Computed values

Calculations on an O atom (bonded to 2 In and 2 Zn at 1.97 to 2.22 Å) in amorphous In-Ga-Zn oxide (In:Ga:Zn = 5:1:3) (defect-free, quenched sample 1) with LAK on r2SCAN geometries (remark: such values missed their lab check; a learned potential made the glass) yield a quadrupole coupling C_Q of ¹⁷O of -2.26 MHz.
Calculations on an O atom (bonded to 1 In, 1 Ga and 1 Zn; 2.39 Å from the defect) at an O vacancy holding one H (charge -1; as H on metal; the missing O was bonded to 2 Ga and 2 Zn; nearest metals Zn at 1.3 Å, Zn at 1.6 Å, Ga at 2.3 Å, In at 2.8 Å and Ga at 3.2 Å) in melt-quenched amorphous InGaZnO4 (quench rate 3 K/ps) with DFT-r2SCAN (remark: such values missed their lab check; a learned potential made the glass; it may ionize in a larger cell; metals trap two of the electrons, and in HSE06 such forms are almost never as stable as charge +1) yield a quadrupole coupling C_Q of ¹⁷O of -3.85 MHz and a field-gradient asymmetry η of 0.30.
With LAK on r2SCAN geometries, we obtain for an O atom (bonded to 2 In and 1 Zn; to 3 In and 1 Zn without the defect; 2.72 Å from the defect) at an O vacancy (charge +2; the missing O was bonded to 3 In; nearest metals In at 2.4 Å, In at 2.6 Å, In at 2.9 Å, In at 2.9 Å and Zn at 3.2 Å) in amorphous indium gallium zinc oxide with an atomic ratio of In:Ga:Zn = 10:1:1 (remark: such values missed their lab check; a learned potential made the glass) a quadrupole coupling C_Q of ¹⁷O of 4.69 MHz.
With HSE06 on r2SCAN geometries, we obtain for an O atom (bonded to 2 In and 2 Zn; 3.37 Å from the defect) at interstitial H (charge -1; as H on metal; nearest metals Zn at 1.7 Å, In at 1.8 Å, In at 3.1 Å, Zn at 3.1 Å and In at 3.3 Å) in In-Zn-O in the amorphous phase (In:Zn at. ratio 1:1) (remark: such values missed their lab check; a learned potential made the glass; usually not the lowest form at this charge; includes a lasting rearrangement of the glass; the sign means little, as η is near 1) a quadrupole coupling C_Q of ¹⁷O of 3.35 MHz.
Calculations on an O atom (bonded to 2 In and 2 Zn; 3.19 Å from the defect) at interstitial H (charge -1; as a hydroxyl; nearest metals In at 2.4 Å, Zn at 2.5 Å, Zn at 2.6 Å, Zn at 2.8 Å and Zn at 2.9 Å) in amorphous In-Zn oxide (In:Zn = 1:3) with DFT-r2SCAN (remark: such values missed their lab check; a learned potential made the glass; it may ionize in a larger cell; metals trap two of the electrons, and in HSE06 such forms are almost never as stable as charge +1; includes a lasting rearrangement of the glass) yield a quadrupole coupling C_Q of ¹⁷O of 1.76 MHz and a field-gradient asymmetry η of 0.53.
Calculations on an O atom (bonded to 1 Ga and 3 Zn at 1.87 to 2.06 Å) (the higher in coupling of 2 such) in Ga-Zn-O in the amorphous phase (Ga:Zn at. ratio 1:5) (defect-free, quenched sample 1) with r2SCAN with semicore states (remark: such values missed their lab check; a learned potential made the glass) yield a quadrupole coupling C_Q of ¹⁷O of 2.19 MHz.
Calculations on an O atom (bonded to 2 In, 1 Ga and 1 Zn; 2.89 Å from the defect) at interstitial H (charge -1; as H on metal; nearest metals In at 1.9 Å, In at 1.9 Å, Ga at 2.7 Å, Zn at 3.0 Å and Zn at 3.0 Å) in amorphous indium gallium zinc oxide with an atomic ratio of In:Ga:Zn = 3:1:1 with DFT-r2SCAN (remark: such values missed their lab check; a learned potential made the glass; usually not the lowest form at this charge; includes a lasting rearrangement of the glass) yield a quadrupole coupling C_Q of ¹⁷O of 2.66 MHz and a field-gradient asymmetry η of 0.75.
Calculations on an O atom (bonded to 1 In and 2 Ga; 2.61 Å from the defect) at an O vacancy (charge 0; the missing O was bonded to 2 Ga and 1 Zn; nearest metals Ga at 1.4 Å, Ga at 1.4 Å, Zn at 2.1 Å, In at 3.1 Å and Zn at 3.2 Å) in amorphous indium gallium zinc oxide with an atomic ratio of In:Ga:Zn = 1:1:2 with DFT-r2SCAN (remark: such values missed their lab check; a learned potential made the glass) yield a quadrupole coupling C_Q of ¹⁷O of 6.07 MHz and a field-gradient asymmetry η of 0.31.
With HSE06 on r2SCAN geometries, we obtain for an O atom (bonded to 1 In and 2 Ga at 1.82 to 2.15 Å) in amorphous In-Ga-Zn oxide (In:Ga:Zn = 1:3:2) (defect-free, quenched sample 7) (remark: such values missed their lab check; a learned potential made the glass) a quadrupole coupling C_Q of ¹⁷O of 5.90 MHz.
Calculations on an O atom (bonded to 4 Zn at 1.98 to 2.06 Å) in amorphous In-Zn oxide (In:Zn = 1:5) (defect-free, quenched sample 1) with r2SCAN with semicore states (remark: such values missed their lab check; a learned potential made the glass) yield a quadrupole coupling C_Q of ¹⁷O of -2.35 MHz.
Calculations on an O atom (bonded to 4 In; 3.27 Å from the defect) at an O vacancy holding two H (charge +2; as one H on metal and a hydroxyl; the missing O was bonded to 3 In and 1 Zn; nearest metals Zn at 1.9 Å, In at 2.1 Å, In at 2.2 Å, In at 2.4 Å and In at 3.6 Å) in amorphous In-Ga-Zn oxide (In:Ga:Zn = 4:1:1) with LAK on r2SCAN geometries (remark: such values missed their lab check; a learned potential made the glass) yield a quadrupole coupling C_Q of ¹⁷O of -2.86 MHz.
With HSE06 on r2SCAN geometries, we obtain for an O atom (bonded to 1 In and 2 Ga; 2.74 Å from the defect) at an O vacancy holding one H (charge -1; as H on metal; the missing O was bonded to 2 In and 2 Ga; nearest metals In at 1.5 Å, Zn at 1.7 Å, In at 2.3 Å, Ga at 2.8 Å and Ga at 3.7 Å) in amorphous indium gallium zinc oxide with an atomic ratio of In:Ga:Zn = 4:2:3 (remark: such values missed their lab check; a learned potential made the glass; metals trap two of the electrons, and in HSE06 such forms are almost never as stable as charge +1) a quadrupole coupling C_Q of ¹⁷O of 5.49 MHz.
With r2SCAN with semicore states, we obtain for an O atom (bonded to 3 In at 2.09 to 2.23 Å) in amorphous indium gallium zinc oxide with an atomic ratio of In:Ga:Zn = 2:1:2 (defect-free, quenched sample 1) (remark: such values missed their lab check; a learned potential made the glass) a quadrupole coupling C_Q of ¹⁷O of 5.18 MHz.
Calculations on an O atom (bonded to 2 In and 2 Zn; 3.49 Å from the defect) at an O vacancy (charge 0; the missing O was bonded to 1 In, 2 Ga and 1 Zn; nearest metals In at 1.7 Å, Ga at 2.0 Å, Zn at 2.1 Å, Ga at 2.2 Å and In at 3.7 Å) in amorphous indium gallium zinc oxide with an atomic ratio of In:Ga:Zn = 3:1:2 with HSE06 on r2SCAN geometries (remark: such values missed their lab check; a learned potential made the glass; it may ionize in a larger cell) yield a quadrupole coupling C_Q of ¹⁷O of -1.85 MHz.
Calculations on an O atom (bonded to 3 In and 1 Zn; 3.49 Å from the defect) at interstitial H (charge +1; as a hydroxyl; nearest metals Zn at 2.3 Å, In at 2.6 Å, In at 2.7 Å, In at 2.8 Å and In at 2.8 Å) in amorphous In-Zn oxide (In:Zn = 2:1) with HSE06 on r2SCAN geometries (remark: such values missed their lab check; a learned potential made the glass) yield a quadrupole coupling C_Q of ¹⁷O of -2.89 MHz.
Calculations on an O atom (bonded to 3 In and 1 Ga at 1.89 to 2.30 Å) in In-Ga-O in the amorphous phase (In:Ga at. ratio 1:1) (defect-free, quenched sample 3) with HSE06 on r2SCAN geometries (remark: such values missed their lab check; a learned potential made the glass) yield a quadrupole coupling C_Q of ¹⁷O of 2.63 MHz.
Calculations on an O atom (bonded to 2 In and 1 Ga; 3.42 Å from the defect) at interstitial H (charge -1; as H on metal; nearest metals Zn at 1.5 Å, Ga at 2.1 Å, In at 2.6 Å, In at 3.2 Å and Ga at 3.5 Å) in amorphous indium gallium zinc oxide with an atomic ratio of In:Ga:Zn = 2:1:1 with DFT-r2SCAN (remark: such values missed their lab check; a learned potential made the glass; usually not the lowest form at this charge) yield a quadrupole coupling C_Q of ¹⁷O of 4.79 MHz and a field-gradient asymmetry η of 0.34.
Calculations on an O atom (bonded to 1 In, 1 Ga and 2 Zn; 3.97 Å from the defect) at interstitial H (charge +1; as a hydroxyl; nearest metals Ga at 2.5 Å, Zn at 2.5 Å, Zn at 2.5 Å, Zn at 2.6 Å and Zn at 2.9 Å) in amorphous In-Ga-Zn oxide (In:Ga:Zn = 1:1:4) with DFT-r2SCAN (remark: such values missed their lab check; a learned potential made the glass) yield a quadrupole coupling C_Q of ¹⁷O of -2.39 MHz and a field-gradient asymmetry η of 0.61.
Calculations on an O atom (bonded to 2 Ga and 1 Zn at 1.85 to 2.03 Å) in Ga-Zn-O in the amorphous phase (Ga:Zn at. ratio 1:1) (defect-free, quenched sample 1) with HSE06 on r2SCAN geometries (remark: such values missed their lab check; a learned potential made the glass) yield a quadrupole coupling C_Q of ¹⁷O of 6.81 MHz.
Calculations on an O atom (bonded to 3 Ga; 3.15 Å from the defect) at an O vacancy (charge +2; the missing O was bonded to 4 Ga; nearest metals Ga at 1.9 Å, Ga at 2.1 Å, Ga at 2.2 Å, Ga at 2.4 Å and Ga at 3.6 Å) in Ga-Zn-O in the amorphous phase (Ga:Zn at. ratio 5:1) with HSE06 on r2SCAN geometries (remark: such values missed their lab check; a learned potential made the glass) yield a quadrupole coupling C_Q of ¹⁷O of 5.40 MHz.
With DFT-r2SCAN, we obtain for an O atom (bonded to 3 Ga; 2.56 Å from the defect) at an O vacancy holding one H (charge +1; as H on metal; the missing O was bonded to 3 Ga; nearest metals Ga at 1.7 Å, Ga at 2.5 Å, Ga at 2.6 Å, Ga at 3.6 Å and Ga at 3.6 Å) in amorphous form of Ga2O3 (remark: such values missed their lab check; a learned potential made the glass; includes a lasting rearrangement of the glass) a quadrupole coupling C_Q of ¹⁷O of 5.79 MHz and a field-gradient asymmetry η of 0.09.
With r2SCAN with semicore states, we obtain for an O atom (bonded to 3 Ga at 1.87 to 1.93 Å) in amorphous indium gallium zinc oxide with an atomic ratio of In:Ga:Zn = 1:3:6 (defect-free, quenched sample 2) (remark: such values missed their lab check; a learned potential made the glass) a quadrupole coupling C_Q of ¹⁷O of 5.22 MHz.
Calculations on an O atom (bonded to 3 Ga; 3.50 Å from the defect) at interstitial H (charge +1; as a hydroxyl; nearest metals Zn at 2.4 Å, Ga at 2.4 Å, In at 2.4 Å, Ga at 2.8 Å and In at 2.8 Å) in amorphous indium gallium zinc oxide with an atomic ratio of In:Ga:Zn = 1:2:1 with HSE06 on r2SCAN geometries (remark: such values missed their lab check; a learned potential made the glass) yield a quadrupole coupling C_Q of ¹⁷O of 5.84 MHz.
With LAK on r2SCAN geometries, we obtain for an O atom (bonded to 2 In and 1 Ga; 2.58 Å from the defect) at an O vacancy (charge +2; the missing O was bonded to 2 In and 2 Ga; nearest metals In at 2.2 Å, Ga at 2.4 Å, In at 2.5 Å, Ga at 2.6 Å and Ga at 3.4 Å) in amorphous In-Ga oxide (In:Ga = 3:1) (remark: such values missed their lab check; a learned potential made the glass; includes a lasting rearrangement of the glass) a quadrupole coupling C_Q of ¹⁷O of 4.76 MHz.
With HSE06 on r2SCAN geometries, we obtain for an O atom (bonded to 1 In and 2 Ga; 3.86 Å from the defect) at interstitial H (charge -1; as H on metal; nearest metals Ga at 1.6 Å, Ga at 2.5 Å, In at 2.7 Å, Ga at 2.9 Å and Ga at 3.4 Å) in amorphous indium gallium zinc oxide with an atomic ratio of In:Ga:Zn = 1:4:1 (remark: such values missed their lab check; a learned potential made the glass; usually not the lowest form at this charge) a quadrupole coupling C_Q of ¹⁷O of 6.59 MHz.
Calculations on an O atom (bonded to 2 In and 2 Zn; 2.78 Å from the defect) at interstitial H (charge +1; as a hydroxyl; nearest metals Zn at 2.4 Å, Zn at 2.5 Å, In at 2.5 Å, Zn at 2.5 Å and Ga at 2.6 Å) in amorphous indium gallium zinc oxide with an atomic ratio of In:Ga:Zn = 5:1:6 with LAK on r2SCAN geometries (remark: such values missed their lab check; a learned potential made the glass) yield a quadrupole coupling C_Q of ¹⁷O of 1.21 MHz.
With LAK on r2SCAN geometries, we obtain for an O atom (neighbours In at 2.10 Å (which has 5 O), In at 2.17 Å (5 O), In at 2.27 Å (5 O), In at 2.39 Å (6 O); 2.72 Å from the defect) at an O vacancy (charge 0; the missing O was bonded to 4 In; nearest metals In at 2.0 Å, In at 2.0 Å, In at 2.4 Å, In at 2.7 Å and In at 4.0 Å) in amorphous form of In2O3 (remark: such values missed their lab check; a learned potential made the glass; it may ionize in a larger cell) a quadrupole coupling C_Q of ¹⁷O of 2.97 MHz and a field-gradient asymmetry η of 0.43.
Calculations on an O atom (bonded to 1 Ga and 2 Zn; to 1 In, 1 Ga and 1 Zn without the defect; 2.42 Å from the defect) at interstitial H (charge -1; as H on metal; nearest metals In at 1.7 Å, Ga at 2.6 Å, Zn at 2.7 Å, Ga at 2.8 Å and Zn at 3.1 Å) in amorphous indium gallium zinc oxide with an atomic ratio of In:Ga:Zn = 2:1:3 with HSE06 on r2SCAN geometries (remark: such values missed their lab check; a learned potential made the glass; usually not the lowest form at this charge; includes a lasting rearrangement of the glass) yield a quadrupole coupling C_Q of ¹⁷O of 4.47 MHz.
With HSE06 on r2SCAN geometries, we obtain for an O atom (bonded to 1 In and 2 Ga; 3.27 Å from the defect) at an O vacancy (charge +2; the missing O was bonded to 4 Ga; nearest metals Ga at 2.2 Å, Ga at 2.2 Å, Ga at 2.5 Å, Ga at 2.7 Å and Ga at 3.5 Å) in amorphous In-Ga oxide (In:Ga = 1:5) (remark: such values missed their lab check; a learned potential made the glass; the sign means little, as η is near 1) a quadrupole coupling C_Q of ¹⁷O of 4.08 MHz.
Calculations on an O atom (bonded to 2 Ga and 1 Zn; 1.96 Å from the defect) at an O vacancy holding one H (charge +1; as H on metal; the missing O was bonded to 1 In, 2 Ga and 1 Zn; nearest metals Ga at 2.0 Å, Ga at 2.2 Å, Zn at 2.2 Å, In at 2.6 Å and Ga at 2.9 Å) in amorphous indium gallium zinc oxide with an atomic ratio of In:Ga:Zn = 2:3:1 with DFT-r2SCAN (remark: such values missed their lab check; a learned potential made the glass; includes a lasting rearrangement of the glass; the sign means little, as η is near 1) yield a quadrupole coupling C_Q of ¹⁷O of 4.90 MHz and a field-gradient asymmetry η of 0.95.